DFT results

Crystal; Symmetry; System; Method; Remark; Result
hafnium oxide; Pca2_1; Si–Si defect pair (Si_{Hf}–Si_{Hf}), charge -1, spin 1/2, about C1 symmetry, nucleus: O with 3 Hf at 2.05 to 2.19 Å, 2.74 Å from the atom with the most spin; HSE06 hybrid DFT; "this charge is never the stable one; the electron may be partly the host's own"; p contribution to the site's PAW-sphere spin magnetisation 0.013 electrons
reaction Co(tmeda)Cl* → CoCl* + tmeda* on Co/Si-terminated CoSi2(110); -; tmeda: tetramethylethylenediamine; harmonic transition-state theory on rev-vdW-DF2; "this method missed its lab check on barriers; DFT didn't follow the whole path"; "lg(k_fwd/s⁻¹) at 200 °C 3.9; lg(k_fwd/s⁻¹) at 300 °C 5.4; lg(k_fwd/s⁻¹) at 400 °C 6.5; log10 of the reverse reaction rate per site in s⁻¹ at unit coverages and 300 °C -0.9"
AlSc; Pm-3m; vacancy-mediated migration of W, solute W substituted for Sc plus an Sc vacancy as the starting pair, whose minimum-energy configuration has W on the Al site, rich conditions bounded by the pure elements or by vacancies forming spontaneously, ignoring competing phases; RPBE on r²SCAN geometries; "the same calculation in r2SCAN missed its lab check; diffusion in real samples may be far faster"; "activation energy of diffusion with equilibrium vacancies, Sc-rich 2.17 eV; activation energy of diffusion with equilibrium vacancies, Al-rich 1.30 eV"
uncoated hexagonal La2O3 (0001); -; ordered monolayer of the sulfonic acid C8H18O3S (R-SO3H → RSO3* + H*, R = octyl, H* on a surface anion); r²SCAN+rVV10 on rev-vdW-DF2 geometries; "this kind of calculation missed its lab check; at one density or more, includes a rearrangement of the surface"; energetically most favorable coverage on a per-molecule basis (out of 2.99, 3.74 and 4.99) 2.99 molecules/nm²